First-principles data

Within rev-vdW-DF2, an ordered monolayer of the thiol C11H24S (R-SH → RS* + ½ H2, R = undecyl) on pristine Ru(0001) (Γ = 4.54 molecules nm⁻², 2/cell) (remark: this kind of calculation missed its lab check; such changes were mostly too negative) is found to have a WF shift vs. uncoated substrate of -2.32 eV.
Within r²SCAN with HSE06 band edges, Si$_{\mathrm{N}}$ in monoclinic ScAl$_7$N$_8$ (Cm, No. 8) (alloy with ordered site occupancy, 2a crystallographic site with 4 adjacent aluminum atoms, 1.94 Å away on average) (remark: an unsure finite-size correction; the host's gap may be too narrow; this method missed its lab check) is found to have a transition level (+5/+1) above E$_v$ of 1.76 eV and a transition level (+5/+1) below E$_c$ of 3.59 eV.
Within HSE06, Ag on Si's site in alpha-quartz SiO2 (P3221) (with the pure elements as reservoirs) (remark: not checked against measurements) is found to have a ΔH$_f$ (E$_F$ = E$_{VBM}$ + E$_g$/2) of 12.24 eV, a stable charge state q at midgap E$_F$ of -1 e, a defect formation energy ΔH$_D$,q (q = +2, E$_F$ = E$_V$) of 10.67 eV, a defect formation energy ΔH$_D$,q (q = 0, E$_F$ = E$_V$) of 13.74 eV, a defect formation energy ΔH$_D$,q (q = -1, E$_F$ = E$_V$) of 16.16 eV and a defect formation energy ΔH$_D$,q (q = -2, E$_F$ = E$_V$) of 20.52 eV.
Within r2SCAN, an O atom (bonded to 2 In, 1 Ga and 1 Zn; 3.45 Å from the defect) at an O vacancy holding one H (charge +1; as H on metal; the missing O was bonded to 1 Ga and 3 Zn; nearest metals Ga at 1.8 Å, Zn at 1.9 Å, Zn at 2.9 Å, Zn at 3.1 Å and Ga at 3.3 Å) in amorphous phase of InGaZnO$_4$ (3 K/ps quench) (remark: such values missed their lab check; a learned potential made the glass; includes a lasting rearrangement of the glass; the sign means little, as η is near 1) is found to have a ¹⁷O QCC (C_Q) of 2.23 MHz and an electric-field-gradient (EFG) asymmetry η of 0.94.
Within HSE06 + Boltzmann transport with a constant mean free path, PtSn4 (Ccce) (r2SCAN structure, axes c < a < b) (remark: not checked against measurements) is found to have an orbital contribution to the transverse MR ratio (3-axis avg., B·λ = 100 T·nm) of 5.5 %, an orbital contribution to the transverse MR ratio (3-axis avg., B·λ = 1000 T·nm) of 140 %, an orbital Δρ/ρ (B ∥ I, three-axis average, Bℓ = 100 T nm) of 1.7 % and an orbital Δρ/ρ (B ∥ I, three-axis average, Bℓ = 1000 T nm) of 21 %.
Within r²SCAN ΔSCF, an O atom (bonded to 1 Al at 1.82 Å, 1 W at 2.13 Å and 1 Zr at 2.18 Å; bonded to the added Al; 2.0 Å into the orthorhombic Hf0.5Zr0.5O2 from the electrode's outer plane that the polarization points towards) at Al on Zr's site (3.1 Å into the orthorhombic Hf0.5Zr0.5O2 from the electrode's outer plane that the polarization points towards) in a stack of o-phase Hf$_{0.5}$Zr$_{0.5}$O$_2$ with W(001) top and bottom electrodes and 6.0 added O per nm² (remark: atoms' shifts narrowly missed their lab check; one small model of the interface; the stack has a lower, rebuilt form) is found to have an O 1s core-level shift relative to the same atom in the defect-free structure of -0.16 eV.
the reaction IrH(PF3)4(g) + CH3OH(g) + 7/4 O2(g) → Ir(s) + 4 PF3(g) + CO2(g) + 5/2 H2O(g) was studied in CCSD(T) with measured sublimation enthalpies, where its change in enthalpy on reaction, ΔH, at 298 K equals -5.75 eV.
a vacant Al site at the Lu-terminated (100) surface of C15-phase Al$_2$Lu (bulk-terminated, minimum-surface-energy termination) was studied in RPBE + transition-state theory with r²SCAN vibrations (remark: the same calculation in r2SCAN missed its lab check on pure metals' adatoms; its lowest form is Lu vacancy plus Lu on Al's site; this ideal face wouldn't be stable in equilibrium), where its log10 of the single-defect diffusivity D in cm²/s at T = 300 °C along the faster of two orthogonal in-plane directions equals -12.9, its log10 of the surface mass-transport diffusivity δD (cm³/s) at 100 °C along the faster of two perpendicular surface axes of the stoichiometric crystal equals -30.8, its log10 of the surface mass-transport diffusivity δD (cm³/s) at 300 °C along the faster of two perpendicular surface axes of the stoichiometric crystal equals -23.5 and its log10 of the surface mass-transport diffusivity δD (cm³/s) at 400 °C along the faster of two perpendicular surface axes of the stoichiometric crystal equals -21.5.